Relaxed structures from a DFT study of an adlayer of CHC on Al-terminated Ni2Al3(10-11)

They can include metastable forms and reference structures, such as a clean host or a free molecule. Learned potentials proposed many of the starting structures, and made any amorphous part.

A slab (Al60C18H9Ni30), relaxed in rev-vdW-DF2 with the first 50 atoms held:
117
Lattice="11.7163 0 0 -5.5533 10.3166 0 0 0 27.5" pbc="T T F"
Al 5.361 1.13 6
Al 1.908 3.193 6
Al -1.546 5.256 6
Al 6.716 7.32 6
Al 3.262 9.383 6
Al 2.685 0.572 6.108
Al 8.154 1.882 6.054
Al -0.769 2.635 6.108
Al 4.7 3.946 6.054
Al 7.493 4.698 6.108
Al 1.246 6.009 6.054
Al 4.039 6.762 6.108
Al -2.208 8.072 6.054
Al 0.585 8.825 6.108
Al 6.055 10.136 6.054
Ni 9.837 0.777 7.418
Ni 6.383 2.841 7.418
Ni 2.929 4.904 7.418
Ni -0.524 6.967 7.418
Ni -3.978 9.031 7.418
Ni 7.162 0.221 7.528
Ni 3.708 2.284 7.528
Ni 0.254 4.348 7.528
Ni -3.2 6.411 7.528
Ni 5.063 8.474 7.528
Al 2.598 0.427 8.839
Al -0.856 2.49 8.839
Al 7.407 4.553 8.839
Al 3.953 6.617 8.839
Al 0.499 8.68 8.839
Al 5.391 1.179 8.892
Al 8.184 1.932 8.946
Al 1.937 3.243 8.892
Al 4.73 3.995 8.946
Al -1.517 5.306 8.892
Al 1.276 6.059 8.946
Al 6.746 7.369 8.892
Al -2.178 8.122 8.946
Al 3.292 9.433 8.892
Al 6.085 10.185 8.946
Ni 7.074 0.074 10.257
Ni 3.62 2.138 10.257
Ni 0.166 4.201 10.257
Ni -3.287 6.264 10.257
Ni 4.975 8.328 10.257
Ni 0.945 1.582 10.366
Ni 9.207 3.645 10.366
Ni 5.753 5.708 10.366
Ni 2.299 7.771 10.366
Ni -1.155 9.835 10.366
Al 4.65 3.866 11.612
Al 2.617 0.495 11.741
Al 8.108 1.786 11.697
Al 1.962 3.287 11.747
Al 7.466 4.59 11.724
Al 1.18 5.914 11.667
Al 3.976 6.699 11.721
Al -2.252 7.974 11.656
Al 5.973 10.038 11.684
Al 5.418 1.216 11.777
Al -0.806 2.535 11.757
Al -1.496 5.337 11.809
Al 6.796 7.44 11.758
Al 0.513 8.726 11.76
Al 3.293 9.486 11.795
Ni 0.828 1.374 13.129
Ni 9.161 3.442 13.14
Ni 5.675 5.585 13.051
Ni -1.304 9.68 13.118
Ni 9.893 0.866 13.227
Ni 6.416 2.947 13.152
Ni 3.003 5.027 13.152
Ni -0.458 7.022 13.191
Ni 2.177 7.592 13.155
Ni -3.928 9.155 13.182
Al 1.933 3.143 14.363
Al 4.574 3.842 14.415
Al 5.271 1.182 14.494
Al 7.518 4.721 14.466
Al 6.683 7.355 14.469
Al -2.313 7.861 14.492
Al 3.442 9.297 14.452
Al -1.348 5.14 14.551
Al 1.303 5.963 14.632
Al 4.002 6.613 14.605
Al 2.606 0.552 14.725
Al 0.366 8.786 14.657
Al 6.085 10.037 14.704
Al 8.008 1.865 14.766
Al -0.877 2.451 14.791
C 3.646 2.213 15.245
C 6.452 3.227 15.251
C 6.816 0.31 15.365
C 0.372 3.911 15.407
C 8.147 6.507 15.425
C 5.077 8.413 15.356
C 2.031 9.576 15.821
C -2.763 5.499 15.933
C 0.433 5.075 16.147
C 4.868 7.357 16.208
C -0.873 8.509 16.198
C 1.452 0.244 16.336
C 9.628 2.101 16.344
C 4.218 2.858 16.44
C 5.534 3.357 16.39
H 1.696 8.849 16.597
H 8.671 4.894 16.82
C -1.845 8.356 16.945
H -0.212 5.325 17.005
C 0.489 0.113 17.099
C 8.695 1.981 17.145
H 5.871 3.958 17.247
H 5.346 7.182 17.184
H 3.62 3.076 17.334
H -2.663 8.237 17.629
H 11.406 0.019 17.811
H 7.908 1.851 17.865

A slab (Al60C18H9Ni30), relaxed in rev-vdW-DF2 with the first 50 atoms held:
117
Lattice="11.7163 0 0 -5.5533 10.3166 0 0 0 27.5" pbc="T T F"
Al 5.361 1.13 6
Al 1.908 3.193 6
Al -1.546 5.256 6
Al 6.716 7.32 6
Al 3.262 9.383 6
Al 2.685 0.572 6.108
Al 8.154 1.882 6.054
Al -0.769 2.635 6.108
Al 4.7 3.946 6.054
Al 7.493 4.698 6.108
Al 1.246 6.009 6.054
Al 4.039 6.762 6.108
Al -2.208 8.072 6.054
Al 0.585 8.825 6.108
Al 6.055 10.136 6.054
Ni 9.837 0.777 7.418
Ni 6.383 2.841 7.418
Ni 2.929 4.904 7.418
Ni -0.524 6.967 7.418
Ni -3.978 9.031 7.418
Ni 7.162 0.221 7.528
Ni 3.708 2.284 7.528
Ni 0.254 4.348 7.528
Ni -3.2 6.411 7.528
Ni 5.063 8.474 7.528
Al 2.598 0.427 8.839
Al -0.856 2.49 8.839
Al 7.407 4.553 8.839
Al 3.953 6.617 8.839
Al 0.499 8.68 8.839
Al 5.391 1.179 8.892
Al 8.184 1.932 8.946
Al 1.937 3.243 8.892
Al 4.73 3.995 8.946
Al -1.517 5.306 8.892
Al 1.276 6.059 8.946
Al 6.746 7.369 8.892
Al -2.178 8.122 8.946
Al 3.292 9.433 8.892
Al 6.085 10.185 8.946
Ni 7.074 0.074 10.257
Ni 3.62 2.138 10.257
Ni 0.166 4.201 10.257
Ni -3.287 6.264 10.257
Ni 4.975 8.328 10.257
Ni 0.945 1.582 10.366
Ni 9.207 3.645 10.366
Ni 5.753 5.708 10.366
Ni 2.299 7.771 10.366
Ni -1.155 9.835 10.366
Al 4.659 3.844 11.649
Al -2.255 7.981 11.647
Al 2.632 0.494 11.73
Al 8.117 1.79 11.678
Al 1.979 3.296 11.734
Al 1.177 5.913 11.664
Al 3.981 6.682 11.723
Al 5.991 10.037 11.669
Al 5.418 1.222 11.785
Al -0.817 2.554 11.768
Al 7.448 4.594 11.751
Al -1.504 5.339 11.797
Al 6.787 7.422 11.752
Al 0.52 8.738 11.752
Al 3.308 9.495 11.768
Ni 0.845 1.389 13.113
Ni 5.651 5.544 13.07
Ni 2.175 7.603 13.135
Ni -3.928 9.15 13.147
Ni -1.28 9.678 13.131
Ni 9.936 0.855 13.222
Ni 6.429 2.919 13.193
Ni 9.116 3.457 13.155
Ni 2.999 5.018 13.16
Ni -0.472 7.034 13.155
Al 1.799 3.246 14.359
Al 6.671 7.352 14.428
Al 3.446 9.283 14.405
Al 5.434 1.087 14.502
Al 4.608 3.806 14.534
Al -1.375 5.161 14.505
Al -2.296 7.891 14.497
Al 2.588 0.514 14.638
Al 8.077 1.731 14.583
Al 7.322 4.642 14.646
Al 1.274 5.976 14.607
Al 3.977 6.625 14.582
Al 0.451 8.723 14.634
Al 6.084 10.038 14.681
Al -0.939 2.471 14.772
C 5.077 8.419 15.323
C 6.908 0.184 15.395
C 0.226 3.95 15.407
C 8.15 6.535 15.388
C 3.201 2.481 15.459
C 4.049 1.54 15.93
C -2.791 5.496 15.861
C 2.155 9.538 15.912
C 0.351 5.127 16.12
C 6.092 4.337 16.194
C 4.828 7.382 16.183
C -0.77 8.43 16.184
C 1.453 0.2 16.27
C 9.061 2.109 16.282
H 8.61 4.841 16.701
H 1.96 8.913 16.806
H 4.015 1.023 16.904
C 5.119 4.184 16.939
C -1.762 8.313 16.913
H -0.223 5.398 17.021
C -5.053 10.272 17.021
C 9.952 2.366 17.099
H 5.302 7.186 17.157
H 4.315 4.059 17.64
H -2.584 8.206 17.595
H 5.898 10.048 17.742
H -1.054 2.614 17.866

A slab (Al60C18H9Ni30), relaxed in rev-vdW-DF2 with the first 50 atoms held:
117
Lattice="11.7163 0 0 -5.5533 10.3166 0 0 0 27.5" pbc="T T F"
Al 5.361 1.13 6
Al 1.908 3.193 6
Al -1.546 5.256 6
Al 6.716 7.32 6
Al 3.262 9.383 6
Al 2.685 0.572 6.108
Al 8.154 1.882 6.054
Al -0.769 2.635 6.108
Al 4.7 3.946 6.054
Al 7.493 4.698 6.108
Al 1.246 6.009 6.054
Al 4.039 6.762 6.108
Al -2.208 8.072 6.054
Al 0.585 8.825 6.108
Al 6.055 10.136 6.054
Ni 9.837 0.777 7.418
Ni 6.383 2.841 7.418
Ni 2.929 4.904 7.418
Ni -0.524 6.967 7.418
Ni -3.978 9.031 7.418
Ni 7.162 0.221 7.528
Ni 3.708 2.284 7.528
Ni 0.254 4.348 7.528
Ni -3.2 6.411 7.528
Ni 5.063 8.474 7.528
Al 2.598 0.427 8.839
Al -0.856 2.49 8.839
Al 7.407 4.553 8.839
Al 3.953 6.617 8.839
Al 0.499 8.68 8.839
Al 5.391 1.179 8.892
Al 8.184 1.932 8.946
Al 1.937 3.243 8.892
Al 4.73 3.995 8.946
Al -1.517 5.306 8.892
Al 1.276 6.059 8.946
Al 6.746 7.369 8.892
Al -2.178 8.122 8.946
Al 3.292 9.433 8.892
Al 6.085 10.185 8.946
Ni 7.074 0.074 10.257
Ni 3.62 2.138 10.257
Ni 0.166 4.201 10.257
Ni -3.287 6.264 10.257
Ni 4.975 8.328 10.257
Ni 0.945 1.582 10.366
Ni 9.207 3.645 10.366
Ni 5.753 5.708 10.366
Ni 2.299 7.771 10.366
Ni -1.155 9.835 10.366
Al 4.66 3.844 11.645
Al -2.254 7.983 11.648
Al 2.633 0.498 11.736
Al 8.119 1.792 11.663
Al 1.979 3.296 11.738
Al 1.174 5.914 11.663
Al 3.984 6.684 11.723
Al 5.995 10.036 11.665
Al 5.418 1.217 11.8
Al -0.817 2.561 11.778
Al 7.448 4.592 11.75
Al -1.505 5.34 11.798
Al 6.788 7.422 11.751
Al 0.521 8.738 11.754
Al 3.307 9.494 11.767
Ni 0.837 1.393 13.117
Ni 5.652 5.541 13.067
Ni 2.177 7.597 13.135
Ni -3.925 9.15 13.15
Ni -1.278 9.679 13.134
Ni 9.941 0.848 13.209
Ni 6.431 2.914 13.192
Ni 9.11 3.453 13.16
Ni 2.995 5.024 13.152
Ni -0.472 7.036 13.158
Al 1.797 3.244 14.367
Al 6.676 7.348 14.425
Al 3.462 9.274 14.403
Al 5.439 1.087 14.538
Al 8.091 1.709 14.537
Al 4.602 3.798 14.514
Al -1.375 5.155 14.502
Al -2.294 7.891 14.5
Al 2.582 0.52 14.639
Al 7.318 4.638 14.645
Al 1.272 5.97 14.61
Al 3.983 6.615 14.585
Al 0.453 8.727 14.637
Al 6.085 10.035 14.679
Al -0.944 2.462 14.819
C 5.092 8.408 15.324
C 6.95 0.182 15.388
C 3.225 2.48 15.436
C 0.236 3.976 15.401
C 8.153 6.527 15.386
C 4.049 1.526 15.939
C -2.788 5.491 15.862
C 2.169 9.501 15.898
C 0.35 5.14 16.134
C 6.09 4.33 16.195
C 4.84 7.372 16.182
C -0.775 8.442 16.185
C 1.424 0.25 16.267
C 9.46 2.158 16.303
H 8.614 4.833 16.699
H 1.926 8.851 16.762
H 3.926 0.987 16.896
C 5.117 4.18 16.942
C -1.775 8.32 16.902
C 0.441 0.093 17.003
C 8.471 2.091 17.041
H -0.24 5.402 17.026
H 5.305 7.179 17.161
H 4.303 4.065 17.634
H -2.6 8.208 17.581
H 7.628 2.026 17.704
H 5.807 10.29 17.715

A slab (Al60C18H9Ni30), relaxed in rev-vdW-DF2 with the first 50 atoms held:
117
Lattice="11.7163 0 0 -5.5533 10.3166 0 0 0 27.5" pbc="T T F"
Al 5.361 1.13 6
Al 1.908 3.193 6
Al -1.546 5.256 6
Al 6.716 7.32 6
Al 3.262 9.383 6
Al 2.685 0.572 6.108
Al 8.154 1.882 6.054
Al -0.769 2.635 6.108
Al 4.7 3.946 6.054
Al 7.493 4.698 6.108
Al 1.246 6.009 6.054
Al 4.039 6.762 6.108
Al -2.208 8.072 6.054
Al 0.585 8.825 6.108
Al 6.055 10.136 6.054
Ni 9.837 0.777 7.418
Ni 6.383 2.841 7.418
Ni 2.929 4.904 7.418
Ni -0.524 6.967 7.418
Ni -3.978 9.031 7.418
Ni 7.162 0.221 7.528
Ni 3.708 2.284 7.528
Ni 0.254 4.348 7.528
Ni -3.2 6.411 7.528
Ni 5.063 8.474 7.528
Al 2.598 0.427 8.839
Al -0.856 2.49 8.839
Al 7.407 4.553 8.839
Al 3.953 6.617 8.839
Al 0.499 8.68 8.839
Al 5.391 1.179 8.892
Al 8.184 1.932 8.946
Al 1.937 3.243 8.892
Al 4.73 3.995 8.946
Al -1.517 5.306 8.892
Al 1.276 6.059 8.946
Al 6.746 7.369 8.892
Al -2.178 8.122 8.946
Al 3.292 9.433 8.892
Al 6.085 10.185 8.946
Ni 7.074 0.074 10.257
Ni 3.62 2.138 10.257
Ni 0.166 4.201 10.257
Ni -3.287 6.264 10.257
Ni 4.975 8.328 10.257
Ni 0.945 1.582 10.366
Ni 9.207 3.645 10.366
Ni 5.753 5.708 10.366
Ni 2.299 7.771 10.366
Ni -1.155 9.835 10.366
Al 8.107 1.786 11.645
Al 7.401 4.555 11.637
Al 2.608 0.455 11.748
Al 5.418 1.248 11.75
Al -0.813 2.519 11.715
Al 4.623 3.844 11.69
Al 1.203 5.915 11.686
Al 3.954 6.63 11.703
Al -2.278 7.971 11.676
Al 0.512 8.739 11.721
Al 6.006 10.022 11.689
Al 1.95 3.28 11.788
Al -1.478 5.368 11.767
Al 6.762 7.358 11.837
Al 3.328 9.489 11.78
Ni 9.147 3.48 13.04
Ni 0.874 1.424 13.124
Ni 5.642 5.544 13.127
Ni 2.184 7.676 13.099
Ni -1.277 9.66 13.121
Ni 9.918 0.88 13.206
Ni 6.424 2.97 13.181
Ni 2.981 4.971 13.176
Ni -0.451 7.077 13.184
Ni -3.969 9.057 13.231
Al 7.55 4.688 14.312
Al 5.345 1.133 14.414
Al 8.032 1.764 14.499
Al 2.267 3.079 14.514
Al -1.449 5.211 14.494
Al 3.953 6.773 14.457
Al 3.387 9.398 14.507
Al 1.199 5.953 14.645
Al 2.607 0.461 14.652
Al -0.953 2.595 14.674
Al -2.22 7.757 14.693
Al 0.408 8.775 14.668
Al 6.073 10.249 14.74
Al 6.63 7.179 14.774
Al 4.974 3.81 15.015
C 3.297 4.893 15.183
C -3.847 8.874 15.189
C 6.836 0.305 15.38
C 3.691 1.908 15.446
C 0.092 4.33 15.354
C -2.986 5.926 15.436
C 5 8.134 15.488
C 0.793 3.271 15.836
C 2.039 9.616 15.925
C 2.687 5.868 15.979
C 7.525 5.963 16.111
C -4.154 9.881 16.099
C 9.459 2.432 16.193
C 4.936 9.263 16.177
C 4.698 2.298 16.297
C -0.69 8.382 16.29
H 0.453 2.51 16.568
H 1.705 8.948 16.744
C 8.401 2.358 16.833
H 7.278 5.397 17.029
H 2.94 6.014 17.04
C -1.519 8.044 17.138
H 4.577 9.647 17.134
H 5.008 1.758 17.204
H -4.063 9.823 17.192
H 7.535 2.293 17.467
H -2.228 7.737 17.884

A slab (Al60C20H10Ni30), relaxed in rev-vdW-DF2 with the first 50 atoms held:
120
Lattice="11.7163 0 0 -5.5533 10.3166 0 0 0 27.5" pbc="T T F"
Al 5.361 1.13 6
Al 1.908 3.193 6
Al -1.546 5.256 6
Al 6.716 7.32 6
Al 3.262 9.383 6
Al 2.685 0.572 6.108
Al 8.154 1.882 6.054
Al -0.769 2.635 6.108
Al 4.7 3.946 6.054
Al 7.493 4.698 6.108
Al 1.246 6.009 6.054
Al 4.039 6.762 6.108
Al -2.208 8.072 6.054
Al 0.585 8.825 6.108
Al 6.055 10.136 6.054
Ni 9.837 0.777 7.418
Ni 6.383 2.841 7.418
Ni 2.929 4.904 7.418
Ni -0.524 6.967 7.418
Ni -3.978 9.031 7.418
Ni 7.162 0.221 7.528
Ni 3.708 2.284 7.528
Ni 0.254 4.348 7.528
Ni -3.2 6.411 7.528
Ni 5.063 8.474 7.528
Al 2.598 0.427 8.839
Al -0.856 2.49 8.839
Al 7.407 4.553 8.839
Al 3.953 6.617 8.839
Al 0.499 8.68 8.839
Al 5.391 1.179 8.892
Al 8.184 1.932 8.946
Al 1.937 3.243 8.892
Al 4.73 3.995 8.946
Al -1.517 5.306 8.892
Al 1.276 6.059 8.946
Al 6.746 7.369 8.892
Al -2.178 8.122 8.946
Al 3.292 9.433 8.892
Al 6.085 10.185 8.946
Ni 7.074 0.074 10.257
Ni 3.62 2.138 10.257
Ni 0.166 4.201 10.257
Ni -3.287 6.264 10.257
Ni 4.975 8.328 10.257
Ni 0.945 1.582 10.366
Ni 9.207 3.645 10.366
Ni 5.753 5.708 10.366
Ni 2.299 7.771 10.366
Ni -1.155 9.835 10.366
Al 1.194 5.92 11.612
Al -2.258 7.984 11.645
Al 2.639 0.482 11.729
Al 8.103 1.801 11.655
Al 4.652 3.847 11.67
Al 7.434 4.598 11.731
Al 0.534 8.725 11.744
Al 3.311 9.499 11.747
Al 5.99 10.035 11.682
Al 5.413 1.225 11.784
Al -0.82 2.57 11.752
Al 1.96 3.276 11.768
Al -1.514 5.341 11.801
Al 3.996 6.676 11.755
Al 6.781 7.414 11.786
Ni 0.849 1.414 13.127
Ni 9.096 3.482 13.122
Ni 2.976 4.97 13.12
Ni 5.658 5.538 13.106
Ni 2.213 7.57 13.145
Ni -1.24 9.653 13.139
Ni 9.918 0.896 13.164
Ni 6.436 2.929 13.202
Ni -0.47 7.026 13.156
Ni -3.933 9.169 13.165
Al 1.126 5.798 14.423
Al 3.468 9.278 14.374
Al 5.52 1.081 14.479
Al 8.134 1.787 14.542
Al 1.898 3.175 14.5
Al -1.43 5.126 14.526
Al 6.631 7.413 14.485
Al -2.281 7.888 14.486
Al 2.623 0.478 14.638
Al 7.396 4.686 14.611
Al 0.512 8.637 14.645
Al -0.876 2.555 14.729
Al 4.655 3.881 14.709
Al 3.97 6.563 14.676
Al 6.136 10.184 14.747
C 2.955 4.92 15.247
C 3.537 2.283 15.337
C 0.242 4.114 15.261
C 7.098 0.146 15.35
C 8.151 6.592 15.385
C 5.132 8.711 15.454
C -2.773 5.591 15.921
C 4.234 1.341 16.008
C 2.181 9.475 15.978
C 4.989 7.492 16.076
C 6.291 4.279 16.236
C -0.707 8.418 16.202
C 1.538 0.359 16.327
C 9.577 2.211 16.253
C 2.103 5.21 16.406
C 0.765 4.786 16.455
H 8.654 5.026 16.83
H 3.971 0.706 16.865
H 5.596 7.168 16.943
H 2.074 8.951 16.936
C 8.579 2.078 16.972
C -1.678 8.297 16.956
C 5.412 4.049 17.071
C 0.677 0.352 17.208
H 2.505 5.818 17.229
H 0.14 5.069 17.313
H 7.743 1.98 17.639
H -2.495 8.189 17.644
H 4.662 3.853 17.815
H -0.071 0.339 17.979

A slab (Al60C20H10Ni30), relaxed in rev-vdW-DF2 with the first 50 atoms held:
120
Lattice="11.7163 0 0 -5.5533 10.3166 0 0 0 27.5" pbc="T T F"
Al 5.361 1.13 6
Al 1.908 3.193 6
Al -1.546 5.256 6
Al 6.716 7.32 6
Al 3.262 9.383 6
Al 2.685 0.572 6.108
Al 8.154 1.882 6.054
Al -0.769 2.635 6.108
Al 4.7 3.946 6.054
Al 7.493 4.698 6.108
Al 1.246 6.009 6.054
Al 4.039 6.762 6.108
Al -2.208 8.072 6.054
Al 0.585 8.825 6.108
Al 6.055 10.136 6.054
Ni 9.837 0.777 7.418
Ni 6.383 2.841 7.418
Ni 2.929 4.904 7.418
Ni -0.524 6.967 7.418
Ni -3.978 9.031 7.418
Ni 7.162 0.221 7.528
Ni 3.708 2.284 7.528
Ni 0.254 4.348 7.528
Ni -3.2 6.411 7.528
Ni 5.063 8.474 7.528
Al 2.598 0.427 8.839
Al -0.856 2.49 8.839
Al 7.407 4.553 8.839
Al 3.953 6.617 8.839
Al 0.499 8.68 8.839
Al 5.391 1.179 8.892
Al 8.184 1.932 8.946
Al 1.937 3.243 8.892
Al 4.73 3.995 8.946
Al -1.517 5.306 8.892
Al 1.276 6.059 8.946
Al 6.746 7.369 8.892
Al -2.178 8.122 8.946
Al 3.292 9.433 8.892
Al 6.085 10.185 8.946
Ni 7.074 0.074 10.257
Ni 3.62 2.138 10.257
Ni 0.166 4.201 10.257
Ni -3.287 6.264 10.257
Ni 4.975 8.328 10.257
Ni 0.945 1.582 10.366
Ni 9.207 3.645 10.366
Ni 5.753 5.708 10.366
Ni 2.299 7.771 10.366
Ni -1.155 9.835 10.366
Al 8.113 1.788 11.646
Al 4.645 3.846 11.648
Al 2.629 0.501 11.743
Al -0.831 2.544 11.739
Al 7.447 4.591 11.736
Al 1.181 5.913 11.663
Al 3.974 6.657 11.721
Al -2.239 7.973 11.661
Al 6.008 10.037 11.667
Al 5.413 1.211 11.804
Al 1.969 3.301 11.757
Al -1.503 5.339 11.799
Al 6.789 7.425 11.755
Al 0.521 8.718 11.768
Al 3.306 9.48 11.751
Ni 9.922 0.825 13.149
Ni 9.11 3.465 13.139
Ni 5.666 5.528 13.059
Ni 2.198 7.588 13.117
Ni -1.272 9.672 13.135
Ni 0.824 1.438 13.155
Ni 6.436 2.908 13.173
Ni 2.945 5.026 13.197
Ni -0.427 6.986 13.232
Ni -3.916 9.159 13.163
Al 1.846 3.254 14.438
Al 6.692 7.337 14.423
Al 3.472 9.262 14.378
Al 8.089 1.704 14.49
Al 4.614 3.79 14.495
Al -1.399 5.171 14.526
Al -2.289 7.906 14.507
Al 2.593 0.532 14.645
Al 5.453 1.084 14.551
Al 7.358 4.625 14.624
Al 4.021 6.617 14.566
Al 0.461 8.729 14.65
Al -0.963 2.442 14.665
Al 1.292 5.998 14.728
Al 6.092 10.05 14.671
C 5.116 8.438 15.306
C 6.99 0.167 15.356
C 3.311 2.455 15.405
C 8.194 6.508 15.364
C 0.162 3.97 15.58
C -2.762 5.504 15.923
C 2.192 9.496 15.893
C 4.097 1.489 15.966
C 4.944 7.355 16.124
C 9.522 2.146 16.221
C 6.133 4.312 16.172
C -0.788 8.477 16.188
C 1.426 0.293 16.273
C 1.746 6.296 16.625
C 0.219 3.822 16.825
H 8.64 4.9 16.799
H 1.962 8.846 16.754
H 3.887 0.944 16.906
C 8.515 2.055 16.932
C 5.136 4.206 16.895
C -1.789 8.344 16.902
C 0.436 0.14 17.002
H 5.376 7.173 17.121
H 7.665 1.976 17.585
H 4.292 4.159 17.558
H -2.614 8.225 17.579
H 11.346 0.005 17.7
C 2.029 6.43 17.81
H 0.304 3.737 17.892
H 2.284 6.578 18.841

A slab (Al60C20H10Ni30), relaxed in rev-vdW-DF2 with the first 50 atoms held:
120
Lattice="11.7163 0 0 -5.5533 10.3166 0 0 0 27.5" pbc="T T F"
Al 5.361 1.13 6
Al 1.908 3.193 6
Al -1.546 5.256 6
Al 6.716 7.32 6
Al 3.262 9.383 6
Al 2.685 0.572 6.108
Al 8.154 1.882 6.054
Al -0.769 2.635 6.108
Al 4.7 3.946 6.054
Al 7.493 4.698 6.108
Al 1.246 6.009 6.054
Al 4.039 6.762 6.108
Al -2.208 8.072 6.054
Al 0.585 8.825 6.108
Al 6.055 10.136 6.054
Ni 9.837 0.777 7.418
Ni 6.383 2.841 7.418
Ni 2.929 4.904 7.418
Ni -0.524 6.967 7.418
Ni -3.978 9.031 7.418
Ni 7.162 0.221 7.528
Ni 3.708 2.284 7.528
Ni 0.254 4.348 7.528
Ni -3.2 6.411 7.528
Ni 5.063 8.474 7.528
Al 2.598 0.427 8.839
Al -0.856 2.49 8.839
Al 7.407 4.553 8.839
Al 3.953 6.617 8.839
Al 0.499 8.68 8.839
Al 5.391 1.179 8.892
Al 8.184 1.932 8.946
Al 1.937 3.243 8.892
Al 4.73 3.995 8.946
Al -1.517 5.306 8.892
Al 1.276 6.059 8.946
Al 6.746 7.369 8.892
Al -2.178 8.122 8.946
Al 3.292 9.433 8.892
Al 6.085 10.185 8.946
Ni 7.074 0.074 10.257
Ni 3.62 2.138 10.257
Ni 0.166 4.201 10.257
Ni -3.287 6.264 10.257
Ni 4.975 8.328 10.257
Ni 0.945 1.582 10.366
Ni 9.207 3.645 10.366
Ni 5.753 5.708 10.366
Ni 2.299 7.771 10.366
Ni -1.155 9.835 10.366
Al -2.259 7.987 11.647
Al 2.635 0.458 11.698
Al 8.086 1.804 11.672
Al -0.856 2.472 11.662
Al 4.617 3.859 11.675
Al 7.416 4.604 11.702
Al 1.197 5.901 11.674
Al 0.53 8.719 11.722
Al 5.978 10.03 11.701
Al 5.415 1.242 11.751
Al 1.94 3.262 11.807
Al -1.479 5.358 11.765
Al 3.974 6.651 11.756
Al 6.778 7.427 11.754
Al 3.301 9.492 11.759
Ni 0.896 1.377 13.116
Ni 9.106 3.56 13.082
Ni 5.654 5.539 13.113
Ni 2.219 7.611 13.127
Ni -1.23 9.683 13.113
Ni 9.85 0.879 13.21
Ni 6.439 2.945 13.174
Ni 2.919 4.954 13.233
Ni -0.461 7.045 13.175
Ni -3.931 9.162 13.175
Al -0.761 2.687 14.327
Al 5.494 1.109 14.434
Al 6.725 7.373 14.405
Al 3.517 9.294 14.436
Al -1.545 5.293 14.526
Al -2.283 7.963 14.494
Al 2.669 0.454 14.622
Al 8.072 1.897 14.622
Al 1.936 3.085 14.624
Al 7.371 4.648 14.617
Al 0.485 8.759 14.616
Al 4.72 3.811 14.68
Al 1.192 6.059 14.684
Al 3.954 6.651 14.666
Al -5.486 10.214 14.944
C 10.123 0.994 15.225
C 7.017 0.205 15.341
C 3.024 4.812 15.254
C 3.595 2.225 15.39
C -3.471 6.515 15.378
C 5.215 8.601 15.405
C 0.307 3.874 15.503
C 2.173 9.55 15.933
C 9.463 1.873 16.036
C 5.18 7.389 16.026
C 4.313 1.343 16.093
C -0.1 5.008 16.066
C -2.849 5.517 16.052
C 2.59 5.817 16.099
C -0.7 8.413 16.189
C 6.294 4.24 16.258
C 1.701 0.186 16.387
H 5.821 7.036 16.852
H 2.029 8.995 16.872
H 4.158 0.763 17.009
H 8.631 5.024 17.006
H -0.05 5.506 17.038
C -1.642 8.234 16.969
H 9.755 2.135 17.063
C 5.514 3.954 17.168
H 2.766 5.884 17.18
C 0.953 0.062 17.358
H -2.438 8.095 17.675
H 4.831 3.699 17.956
H -5.262 10.266 18.196
